InTi (Pmma) by SevenNet-0 (machine-learned potential) => volume per atom 19.5 Å³/atom
FeV$_{2}$ (P$\bar{3}$m1) by r2SCAN => volume per atom 11.9 Å³/atom
Y4Ir2AgAuC2 (I4/mmm) by PBEsol => bulk modulus K 129 GPa
Al$_{2}$NP (P3m1) by GAM => bulk modulus K 107 GPa